{"formula": "SrCuGaN2", "sg": "P3m1", "xc": "r2SCAN", "shear modulus [GPa]": 44, "Young's modulus E [GPa]": 117}
{"formula": "MgVSiO4", "sg": "Pnma", "xc": "r2SCAN", "shear modulus [GPa]": 77, "Young's modulus E [GPa]": 194}
{"formula": "Co5Cu3Be6", "sg": "P4/mmm", "xc": "PBEsol", "shear modulus [GPa]": 109, "Young's modulus E [GPa]": 275}
{"formula": "ScWO3", "sg": "R-3", "xc": "r2SCAN+U", "shear modulus [GPa]": 57, "Young's modulus E [GPa]": 156}
{"formula": "RbNiO2", "sg": "I-42d", "xc": "r2SCAN", "shear modulus [GPa]": 26, "Young's modulus E [GPa]": 68}
{"formula": "FeCo3", "sg": "P4/mmm", "xc": "r2SCAN", "shear modulus [GPa]": 109, "Young's modulus E [GPa]": 277}
{"formula": "Ni2MnO6", "sg": "P-31m", "xc": "r2SCAN+U+rVV10", "shear modulus [GPa]": 50, "Young's modulus E [GPa]": 124}
{"formula": "BaSiF6", "sg": "F-43m", "xc": "r2SCAN", "shear modulus [GPa]": 9, "Young's modulus E [GPa]": 25}